Task: estimate the r2SCAN+rVV10 result for cubic GaSb(110) deposited on rhombohedral KLaTe2(10-11).
Answer: work per unit area to separate the interface into two free surfaces 0.314 J m-2, shortest nearest-neighbour distance across the interface 2.72 Å and interface dipole (ID) 0.988 eV

Q: What does r2SCAN+rVV10 give for F-43m TiCoSb(100) on P63/mmc CuAlO2(10-10)?
A: The work per unit area to separate the interface into two free surfaces is 1.04 J m-2, the shortest nearest-neighbour distance across the interface is 1.91 Å and the interface dipole (ID) is -0.0323 eV.

Task: estimate the r2SCAN+rVV10 result for R-3m GeSb2Te4(0001) on P3121 BaZnO2(0001).
Answer: work per unit area to separate the interface into two free surfaces 0.585 J m-2, shortest nearest-neighbour distance across the interface 2.02 Å and interface dipole (ID) 0.791 eV

Q: What does r2SCAN+rVV10 give for tetragonal FeF2(001) deposited on cubic CdTe(100)?
A: The work per unit area to separate the interface into two free surfaces is 0.684 J m-2, the shortest nearest-neighbour distance across the interface is 2.37 Å and the interface dipole (ID) is -0.0575 eV.

Q: What does r2SCAN+rVV10 give for cubic HfN(100) deposited on cubic TiC(100)?
A: The work per unit area to separate the interface into two free surfaces is 4.72 J m-2, the shortest nearest-neighbour distance across the interface is 2.18 Å and the contact potential difference is -2.14 eV.

Task: estimate the r2SCAN+rVV10 result for P63/mmc NbSe2(0001) on R-3m Sb2Te2Se(0001) (remark: this method failed a lab check: work of separation).
Answer: work per unit area to separate the interface into two free surfaces 0.323 J m-2

Task: estimate the r2SCAN+rVV10 result for β-Mo2N(101) deposited on half-Heusler YPtSb(110) (remark: this method failed a lab check: work of separation).
Answer: work per unit area to separate the interface into two free surfaces 2.87 J m-2

Q: What does r2SCAN+rVV10 give for rhombohedral NaBiO3(0001) deposited on cubic MgAl2O4(111)?
A: The work per unit area to separate the interface into two free surfaces is 2.14 J m-2, the shortest nearest-neighbour distance across the interface is 1.76 Å and the interface dipole (ID) is 0.639 eV.

Q: What does r2SCAN+rVV10 give for P63/mmc Mg(0001) on P31c Si3N4(10-10) (remark: this method failed a lab check: work of separation)?
A: The work per unit area to separate the interface into two free surfaces is 2.46 J m-2.

Task: estimate the r2SCAN+rVV10 result for tetragonal CdSnAs2(101) deposited on cubic KHgF3(110).
Answer: work per unit area to separate the interface into two free surfaces 1.25 J m-2, shortest nearest-neighbour distance across the interface 1.99 Å and interface dipole (ID) -0.667 eV

Task: estimate the r2SCAN+rVV10 result for 1T'-MoTe2(001) deposited on β-YSF(0001) (remark: this method failed a lab check: work of separation).
Answer: work per unit area to separate the interface into two free surfaces 0.251 J m-2

Task: estimate the r2SCAN+rVV10 result for hexagonal NbSe2(0001) deposited on rhombohedral La2GeI2(0001) (remark: this method failed a lab check: work of separation).
Answer: work per unit area to separate the interface into two free surfaces 0.246 J m-2

Task: estimate the r2SCAN+rVV10 result for rhombohedral RbDyO2(0001) deposited on rhombohedral InSe(0001).
Answer: work per unit area to separate the interface into two free surfaces 0.293 J m-2, shortest nearest-neighbour distance across the interface 3.62 Å and interface dipole (ID) -2.60 eV

Task: estimate the r2SCAN+rVV10 result for orthorhombic PbBr2(001) deposited on α-CdP2(010).
Answer: work per unit area to separate the interface into two free surfaces 0.466 J m-2, shortest nearest-neighbour distance across the interface 2.61 Å and interface dipole (ID) 0.396 eV

Task: estimate the r2SCAN+rVV10 result for a film of Ca(111) on Al-terminated Ti2AlC(0001).
Answer: reversible work per unit area to separate the interface into two free surfaces 1.60 J m-2, work of adhesion (capped at twice the metal surface energy) 1.12 J m-2, contact angle 0 deg and film–substrate separation 2.51 Å

Task: estimate the r2SCAN+rVV10 result for orthorhombic ZnSb(010) deposited on cubic CaSe(100).
Answer: work per unit area to separate the interface into two free surfaces 0.419 J m-2, shortest nearest-neighbour distance across the interface 2.52 Å and interface dipole (ID) 1.36 eV

Q: What does r2SCAN+rVV10 give for cubic Ba2MgWO6(100) deposited on tetragonal AlGaAs2(001) [zincblende (100)], lattice match 3?
A: The work per unit area to separate the interface into two free surfaces is 1.42 J m-2, the shortest nearest-neighbour distance across the interface is 1.88 Å and the interface dipole (ID) is -3.10 eV.

Q: What does r2SCAN+rVV10 give for triclinic Bi4O7(010) deposited on cubic Si(111)?
A: The work per unit area to separate the interface into two free surfaces is 2.37 J m-2, the shortest nearest-neighbour distance across the interface is 1.63 Å and the interface dipole (ID) is -1.13 eV.

Task: estimate the r2SCAN+rVV10 result for bcc Na(110) deposited on perovskite GdGaO3(100) (remark: this method failed a lab check: work of separation).
Answer: work per unit area to separate the interface into two free surfaces 0.955 J m-2

Q: What does r2SCAN+rVV10 give for trirutile Bi2MgO6(110) deposited on cubic ZnSe(110)?
A: The work per unit area to separate the interface into two free surfaces is 1.14 J m-2, the shortest nearest-neighbour distance across the interface is 1.79 Å and the interface dipole (ID) is 1.42 eV.

Q: What does r2SCAN+rVV10 give for tetragonal AlGaAs2(100) [zincblende (110)] deposited on monoclinic Ga2O3(100)?
A: The work per unit area to separate the interface into two free surfaces is 0.867 J m-2, the shortest nearest-neighbour distance across the interface is 1.82 Å and the interface dipole (ID) is 0.568 eV.

Task: estimate the r2SCAN+rVV10 result for Pm-3m Ti3InN(111) on P63/mmc MoSe2(0001) (remark: this method failed a lab check: work of separation).
Answer: work per unit area to separate the interface into two free surfaces 1.30 J m-2

Task: estimate the r2SCAN+rVV10 result for R-3m Sr2NI(10-11) on Fd-3m Si(100), fit 2.
Answer: work per unit area to separate the interface into two free surfaces 0.682 J m-2, shortest nearest-neighbour distance across the interface 2.63 Å and interface dipole (ID) -1.27 eV

Q: What does r2SCAN+rVV10 give for cubic Cu3Au(110) deposited on cubic V3Si(110)?
A: The work per unit area to separate the interface into two free surfaces is 4.36 J m-2, the shortest nearest-neighbour distance across the interface is 2.45 Å and the contact potential difference is 0.765 eV.